Relaxed structures from a DFT study of these cases:
- interstitial P in Mo3Al (Pm-3n)
- a neutral Al vacancy in Mo3Al (Pm-3n)
- P trapped at a vacancy of Al in Mo3Al (Pm-3n)
- a neutral Mo vacancy in Mo3Al (Pm-3n)
- P trapped at a vacancy of Mo in Mo3Al (Pm-3n)
- P migration by the interstitial mechanism in Mo3Al (Pm-3n)

They can include metastable forms, forms that only their symmetry keeps from distorting, and reference structures, such as a clean host or a free molecule. Many lattices were held, and may come from another functional. Learned potentials proposed many of the starting structures, and made any amorphous part.

A supercell (32 Al, 96 Mo and 1 P atoms), relaxed in r2SCAN:
129
Lattice="9.9002 0 9.9002 0 9.9002 9.9002 -9.9002 -9.9002 0" pbc="T T T"
Al -7.287 -7.466 2.388
Mo -1.303 -0.163 2.402
Mo -3.683 -4.969 2.461
Mo -6.115 -4.888 2.456
Al -2.494 -2.54 2.464
Mo 1.208 -0.07 2.469
Mo -4.912 -7.418 3.717
P -8.99 -6.495 3.716
Mo -4.94 -2.465 3.712
Mo -0.009 -2.539 3.696
Mo -0.576 1.884 3.703
Al -4.973 -9.883 4.94
Mo 2.477 -1.24 4.935
Mo 2.396 1.254 4.91
Mo -2.46 -6.205 4.955
Mo -7.228 -6.074 5.044
Al -4.864 -4.915 4.955
Mo -2.454 -3.732 4.961
Mo -7.365 -3.639 4.967
Mo -2.52 -1.287 4.954
Al -0.004 -0.19 5.024
Mo -2.634 1.174 5.018
Mo -4.928 -7.422 6.192
Mo -4.952 -2.472 6.205
Mo -0.008 -2.525 6.2
Mo 0 2.452 6.162
Al -2.469 -7.43 7.429
Mo -3.702 -4.954 7.447
Mo -1.233 -4.96 7.442
Mo 1.237 -4.957 7.438
Al -7.423 -2.463 7.443
Al -2.478 -2.486 7.44
Al 2.469 -2.473 7.407
Mo -6.202 0.005 7.441
Mo -1.265 -0.004 7.435
Mo 1.228 0.005 7.422
Mo 3.703 0.005 7.401
Mo 6.179 -0.001 7.413
Al -2.477 2.474 7.425
Al 2.481 2.475 7.414
Mo -1.24 4.95 7.424
Mo 1.251 4.966 7.439
Mo -6.169 -4.935 7.453
Mo -3.735 -0.018 7.453
Mo 4.946 -2.469 8.646
Mo 0.001 2.473 8.636
Mo -0.001 -7.423 8.684
Mo -4.946 -2.479 8.677
Mo 0.001 -2.474 8.661
Mo -4.953 2.47 8.666
Mo 4.95 2.477 8.661
Mo -0.005 7.423 8.658
Mo -2.47 -6.197 9.902
Mo 2.489 -6.173 9.889
Al 0 -4.942 9.908
Mo -2.469 -3.722 9.922
Mo 2.491 -3.691 9.868
Mo 7.41 -1.26 9.871
Mo -7.429 -1.244 9.909
Mo -2.477 -1.246 9.911
Mo 2.472 -1.225 9.876
Al -4.952 -0.004 9.914
Al -0.004 0.007 9.895
Al 4.941 -0.002 9.884
Mo -7.425 1.234 9.9
Mo -2.471 1.229 9.891
Mo 2.465 1.244 9.88
Mo 7.422 1.211 9.887
Mo -2.47 3.704 9.89
Mo 2.47 3.711 9.886
Al 0.003 4.934 9.892
Al 4.954 4.945 9.916
Mo -2.469 6.174 9.883
Mo 2.474 6.184 9.902
Al 0 9.898 9.898
Mo -4.945 -2.482 11.146
Mo 0.005 -2.451 11.132
Mo 4.952 -2.476 11.118
Mo -4.912 2.483 11.129
Mo -0.009 2.471 11.125
Mo 4.9 2.466 11.123
Mo -0.001 7.384 11.119
Mo -0.022 -7.423 11.157
Mo 1.352 -4.749 12.277
Al 7.237 2.471 12.301
Mo -1.219 -5.027 12.413
Al -2.458 -2.497 12.383
Al 2.511 -2.387 12.368
Mo -6.197 -0.022 12.372
Mo -3.717 -0.008 12.379
Mo -1.247 -0.005 12.371
Mo 1.22 0.016 12.369
Mo 3.695 0.022 12.362
Mo 6.139 -0.046 12.372
Al -2.456 2.457 12.373
Al 2.446 2.48 12.366
Mo -1.226 4.926 12.367
Mo 1.238 4.934 12.371
Mo 3.708 4.942 12.374
Mo 6.187 4.953 12.39
Al 2.471 7.401 12.374
Mo 0.007 -2.434 13.605
Mo -0.004 2.471 13.612
Mo 4.889 2.467 13.627
Mo 4.948 7.424 13.611
Mo -2.482 -1.242 14.846
Al 4.926 4.947 14.849
Mo 2.467 6.181 14.847
Al -0.043 -4.8 14.945
Mo 2.457 -1.207 14.862
Al -0.018 0.021 14.851
Al 4.887 -0.017 14.86
Mo -2.48 1.229 14.851
Mo 2.453 1.249 14.855
Mo 2.459 3.712 14.855
Mo 7.36 3.683 14.854
Al 0.004 4.921 14.858
Mo 7.401 6.179 14.85
Mo 0.006 -2.43 16.096
Mo -0.005 2.468 16.098
Mo 4.912 2.474 16.104
Mo 4.942 7.432 16.078
Mo -1.246 0.003 17.331
Mo 1.228 0.006 17.334
Al 2.46 2.478 17.333
Mo 3.711 4.95 17.321
Mo 6.181 4.946 17.313
Al 7.42 7.422 17.31
Al 4.962 4.954 19.779

A supercell (31 Al, 96 Mo and 1 P atoms), relaxed in r2SCAN:
128
Lattice="9.9002 0 9.9002 0 9.9002 9.9002 -9.9002 -9.9002 0" pbc="T T T"
Al -4.951 -4.95 0
P -0.001 0 0
Mo -1.236 0 2.448
Mo 1.235 0 2.449
Al -7.425 -7.425 2.475
Mo -6.188 -4.95 2.475
Mo -3.713 -4.949 2.476
Al -2.475 -2.474 2.475
Mo -4.951 -7.425 3.713
Mo -4.95 -2.475 3.713
Mo 0 -2.476 3.713
Mo 0 2.475 3.714
Mo -2.475 -3.712 4.949
Mo -2.473 -1.236 4.945
Mo 2.472 -1.237 4.944
Al -0.001 0 4.937
Mo -2.473 1.237 4.944
Mo 2.472 1.237 4.944
Mo -7.426 -6.187 4.95
Mo -2.476 -6.187 4.951
Al -0.001 -4.95 4.95
Al -4.95 -4.95 4.95
Mo -7.425 -3.713 4.951
Al -4.951 0 4.95
Al 4.949 0 4.95
Al 0 4.95 4.95
Mo -4.95 -7.425 6.188
Mo -4.952 -2.474 6.188
Mo -0.001 -2.477 6.188
Mo -0.001 2.477 6.188
Al -2.475 -7.425 7.426
Mo -3.713 -4.951 7.426
Mo -1.237 -4.955 7.428
Mo 1.236 -4.957 7.428
Mo -6.188 -4.949 7.425
Al -7.426 -2.475 7.426
Al -2.476 -2.475 7.425
Al 2.475 -2.476 7.425
Mo -6.188 0 7.424
Mo -3.713 0 7.424
Mo -1.236 0 7.421
Mo 1.236 0 7.422
Mo 3.712 0 7.423
Mo 6.186 -0.001 7.425
Al -2.476 2.475 7.425
Al 2.475 2.476 7.425
Mo -1.237 4.956 7.427
Mo 1.236 4.956 7.428
Mo 0 -7.452 8.665
Mo -4.956 -2.473 8.664
Mo 0 -2.479 8.665
Mo 4.955 -2.473 8.664
Mo -4.956 2.472 8.664
Mo 0 2.478 8.664
Mo 4.956 2.472 8.664
Mo 0 7.451 8.665
Mo -2.476 -6.187 9.901
Mo 2.475 -6.187 9.901
Al -0.001 -4.963 9.9
Mo -2.477 -3.712 9.9
Mo 2.477 -3.712 9.9
Mo -7.453 -1.235 9.901
Mo -2.479 -1.235 9.901
Mo 2.477 -1.236 9.9
Mo 7.451 -1.236 9.9
Al -4.963 0 9.9
Al -0.001 0 9.9
Al 4.963 0 9.9
Mo -7.452 1.236 9.9
Mo -2.479 1.236 9.9
Mo 2.478 1.236 9.9
Mo 7.452 1.235 9.9
Mo -2.478 3.712 9.9
Mo 2.476 3.712 9.9
Al 0 4.963 9.9
Al 4.95 4.95 9.9
Mo -2.476 6.187 9.9
Mo 2.475 6.187 9.9
Mo -0.001 -7.452 11.136
Mo -4.958 -2.472 11.137
Mo -0.001 -2.478 11.137
Mo 4.955 -2.472 11.137
Mo -4.956 2.473 11.137
Mo -0.001 2.479 11.136
Mo 4.955 2.473 11.137
Mo 0 7.452 11.136
Mo -1.237 -4.956 12.372
Mo 1.236 -4.956 12.373
Al -2.476 -2.476 12.376
Al 2.475 -2.475 12.376
Mo -6.187 0.001 12.375
Mo -3.713 0 12.377
Mo -1.237 0 12.378
Mo 1.235 0 12.379
Mo 3.712 0 12.377
Mo 6.186 0 12.376
Al -2.476 2.476 12.376
Al 2.475 2.475 12.376
Al 7.424 2.475 12.375
Mo 6.187 4.949 12.376
Mo -1.237 4.957 12.373
Mo 1.236 4.955 12.373
Mo 3.712 4.951 12.375
Al 2.474 7.425 12.375
Mo 0 -2.477 13.613
Mo 0 2.477 13.613
Mo 4.95 2.474 13.613
Mo 4.949 7.425 13.613
Mo 7.424 3.713 14.85
Mo 2.475 6.188 14.85
Mo -2.474 -1.236 14.856
Mo 2.472 -1.237 14.857
Al -0.001 0 14.863
Mo -2.473 1.237 14.857
Mo 2.472 1.236 14.855
Mo 2.474 3.712 14.851
Al 4.949 4.95 14.85
Mo 7.425 6.188 14.851
Mo -0.001 -2.475 16.087
Mo -0.001 2.476 16.087
Mo 4.949 2.475 16.088
Mo 4.95 7.425 16.088
Al 2.474 2.475 17.325
Mo 3.712 4.95 17.325
Mo 6.187 4.95 17.326
Al 7.425 7.425 17.326
Mo -1.236 0 17.352
Mo 1.234 0 17.353

A supercell (32 Al, 95 Mo and 1 P atoms), relaxed in r2SCAN:
128
Lattice="9.9002 0 9.9002 0 9.9002 9.9002 -9.9002 -9.9002 0" pbc="T T T"
Al -4.949 -4.949 0.003
Al -0.022 -0.033 0.011
Al -7.46 -7.448 2.476
Mo -6.19 -4.959 2.474
Mo -3.709 -4.943 2.477
Al -2.419 -2.458 2.475
Mo 1.112 -0.014 2.475
P -1.214 0.547 2.469
Mo -4.97 -7.429 3.71
Mo -4.919 -2.472 3.712
Mo 0.032 -2.539 3.723
Mo -0.024 2.499 3.736
Al -4.951 -4.949 4.948
Mo -7.425 -3.714 4.949
Mo -2.468 -3.727 4.947
Al -0.023 -0.032 4.939
Mo -2.461 1.25 4.931
Mo 2.447 1.236 4.944
Mo -7.428 -6.188 4.951
Mo -2.478 -6.193 4.953
Mo -2.494 -1.263 4.977
Mo 2.457 -1.244 4.952
Al 4.936 0.002 4.951
Mo -4.955 -7.425 6.185
Mo -4.947 -2.472 6.185
Mo 0.001 -2.485 6.196
Mo -0.008 2.473 6.203
Al -2.477 -7.432 7.424
Mo -6.187 -4.951 7.421
Mo -3.713 -4.953 7.424
Mo -1.238 -4.953 7.424
Mo 1.238 -4.955 7.428
Al -7.423 -2.478 7.425
Al -2.473 -2.48 7.428
Al 2.478 -2.478 7.427
Mo -6.186 -0.002 7.42
Mo -3.711 -0.001 7.42
Mo -1.239 -0.003 7.425
Mo 1.235 -0.005 7.419
Mo 3.714 -0.002 7.429
Mo 6.189 0 7.434
Al -2.477 2.469 7.428
Al 2.476 2.471 7.425
Mo -1.237 4.948 7.427
Mo 1.238 4.946 7.425
Mo -0.006 -7.427 8.648
Mo -4.949 -2.472 8.66
Mo 0.003 -2.476 8.664
Mo 4.954 -2.472 8.667
Mo -4.955 2.474 8.666
Mo 0.001 2.47 8.666
Mo 4.954 2.474 8.661
Mo 0.001 7.414 8.656
Mo -2.482 -6.167 9.886
Mo 2.472 -6.188 9.9
Al -4.953 -4.943 9.897
Al -0.002 -4.944 9.897
Mo -2.477 -3.703 9.902
Mo 2.476 -3.713 9.901
Mo 7.407 -1.262 9.875
Mo -7.442 -1.245 9.9
Mo -2.476 -1.231 9.897
Mo 2.491 -1.238 9.908
Al -4.965 0.002 9.9
Al 0.009 -0.004 9.9
Al 4.968 0.007 9.92
Mo -7.455 1.236 9.906
Mo -2.477 1.235 9.903
Mo 2.486 1.233 9.903
Mo 7.44 1.251 9.92
Mo -2.478 3.707 9.899
Mo 2.481 3.707 9.901
Al 0.003 4.929 9.898
Mo -2.466 6.173 9.905
Mo 2.478 6.182 9.901
Mo -0.024 -7.401 11.117
Mo -4.958 -2.467 11.137
Mo 0.006 -2.472 11.14
Mo 4.98 -2.471 11.14
Mo -4.971 2.471 11.141
Mo -0.001 2.466 11.14
Mo 4.956 2.486 11.136
Mo 0.032 7.361 11.128
Mo -1.235 -4.919 12.376
Mo 1.238 -4.947 12.376
Al -2.476 -2.45 12.377
Al 2.497 -2.472 12.376
Mo -6.213 0.001 12.376
Mo -3.729 0.003 12.375
Mo -1.233 0.006 12.375
Mo 1.25 -0.005 12.376
Mo 3.752 0.005 12.376
Mo 6.316 -0.021 12.376
Al -2.489 2.475 12.376
Al 2.478 2.466 12.375
Al 7.369 2.592 12.376
Mo -1.235 4.938 12.375
Mo 1.241 4.941 12.377
Mo 3.709 4.952 12.376
Mo 6.18 4.993 12.377
Al 2.474 7.438 12.376
Mo 0.007 -2.472 13.612
Mo 0 2.465 13.612
Mo 4.955 2.485 13.616
Mo 4.942 7.431 13.615
Mo 2.491 -1.238 14.846
Al 4.967 0.006 14.831
Mo -2.477 1.236 14.849
Mo 2.486 1.233 14.848
Mo 2.478 6.182 14.85
Mo -2.476 -1.232 14.855
Al 0.009 -0.004 14.851
Mo 2.48 3.707 14.851
Mo 7.42 3.732 14.867
Al 0.003 4.931 14.853
Al 4.948 4.956 14.856
Al 9.898 4.957 14.855
Mo 7.423 6.197 14.85
Mo 0.003 -2.476 16.088
Mo 0 2.47 16.086
Mo 4.955 2.473 16.09
Mo 4.951 7.43 16.091
Mo -1.239 -0.004 17.325
Mo 1.236 -0.004 17.334
Al 2.477 2.471 17.326
Mo 6.188 4.947 17.329
Mo 3.714 4.95 17.329
Al 7.427 7.42 17.323

A supercell (32 Al, 95 Mo and 1 P atoms), relaxed in r2SCAN:
128
Lattice="9.9002 0 9.9002 0 9.9002 9.9002 -9.9002 -9.9002 0" pbc="T T T"
Al -4.948 -4.949 0
P -0.001 -0.003 0.033
Mo -1.264 -0.002 2.414
Al -7.429 -7.445 2.482
Mo -6.187 -4.96 2.475
Mo -3.712 -4.942 2.475
Al -2.477 -2.471 2.47
Al 1.259 0.002 2.553
Mo -4.955 -7.421 3.715
Mo -4.948 -2.472 3.712
Mo -0.011 -2.46 3.715
Mo -0.009 2.461 3.716
Mo -7.423 -6.179 4.949
Mo -2.471 -6.184 4.949
Mo -2.476 -3.709 4.947
Mo -2.466 -1.236 4.948
Mo 2.486 -1.244 4.948
Al -4.947 -0.001 4.95
Al -0.004 0 4.941
Mo -2.467 1.236 4.946
Al -4.949 -4.947 4.951
Al 0.002 -4.943 4.95
Mo -7.428 -3.712 4.954
Mo 2.484 1.245 4.95
Al 0.002 4.943 4.951
Mo -4.949 -7.424 6.187
Mo -4.955 -2.473 6.188
Mo -0.003 -2.472 6.197
Mo -0.002 2.473 6.196
Al -2.48 -7.424 7.419
Mo -3.714 -4.951 7.425
Mo -1.237 -4.954 7.428
Mo 1.236 -4.956 7.428
Mo -6.188 -4.948 7.426
Al -7.428 -2.475 7.43
Al -2.479 -2.476 7.426
Al 2.472 -2.476 7.425
Mo -6.189 0.001 7.427
Mo -3.714 0 7.43
Mo -1.239 0.001 7.419
Mo 1.237 0 7.422
Mo 3.71 -0.001 7.421
Mo 6.185 0 7.418
Al -2.478 2.476 7.425
Al 2.473 2.476 7.426
Mo -1.238 4.956 7.428
Mo 1.236 4.955 7.43
Mo -0.008 -7.444 8.647
Mo -0.007 7.445 8.647
Mo -4.955 -2.472 8.664
Mo 0 -2.482 8.666
Mo 4.952 -2.474 8.663
Mo -4.955 2.471 8.664
Mo 0.001 2.481 8.666
Mo 4.952 2.473 8.663
Mo -2.478 -6.189 9.899
Mo 2.477 -6.18 9.903
Al 0.002 -4.97 9.905
Mo -2.473 -3.714 9.9
Mo 2.475 -3.714 9.899
Mo -7.46 -1.239 9.916
Mo -2.479 -1.237 9.904
Mo 2.476 -1.235 9.901
Mo 7.449 -1.24 9.889
Al -4.965 0 9.9
Al -0.001 0 9.898
Al 4.964 0 9.899
Mo -7.461 1.238 9.917
Mo -2.479 1.237 9.903
Mo 2.476 1.236 9.902
Mo 7.453 1.239 9.889
Mo -2.474 3.713 9.9
Mo 2.474 3.713 9.899
Al 4.952 4.95 9.9
Al 0.001 4.97 9.905
Mo -2.477 6.188 9.897
Mo 2.477 6.18 9.903
Mo -0.003 -7.488 11.118
Mo -4.968 -2.472 11.133
Mo 0 -2.481 11.137
Mo 4.953 -2.469 11.137
Mo -4.968 2.473 11.133
Mo 0.001 2.481 11.136
Mo 4.954 2.469 11.136
Mo -0.002 7.485 11.118
Mo -1.235 -4.961 12.372
Mo 1.236 -4.968 12.374
Al -2.481 -2.479 12.374
Al 2.477 -2.482 12.377
Mo -6.135 -0.002 12.373
Mo -3.701 0 12.376
Mo -1.224 0 12.377
Mo 1.237 -0.001 12.379
Mo 3.702 0 12.377
Mo 6.184 0 12.371
Al -2.48 2.479 12.374
Al 2.477 2.482 12.376
Al 7.425 2.47 12.37
Mo 6.189 4.941 12.374
Mo -1.235 4.963 12.375
Mo 1.236 4.966 12.373
Mo 3.714 4.962 12.374
Al 2.468 7.444 12.38
Mo 0.002 -2.482 13.609
Mo 0.002 2.482 13.61
Mo 4.952 2.471 13.613
Mo 4.942 7.421 13.615
Al -4.944 0.001 14.849
Mo 7.424 3.71 14.847
Mo 2.478 6.178 14.849
Mo 7.429 6.184 14.848
Mo -2.473 -1.237 14.851
Mo 2.469 -1.235 14.859
Al -0.003 0 14.866
Mo -2.472 1.237 14.85
Mo 2.471 1.235 14.856
Mo 2.473 3.712 14.853
Al 4.953 4.947 14.851
Mo 0.001 -2.479 16.082
Mo 0 2.48 16.082
Mo 4.944 2.474 16.088
Mo 4.951 7.424 16.088
Al 2.471 2.473 17.329
Mo 3.712 4.948 17.325
Mo 6.188 4.95 17.327
Al 7.421 7.425 17.319
Mo -1.235 0 17.365
Mo 1.236 0 17.356
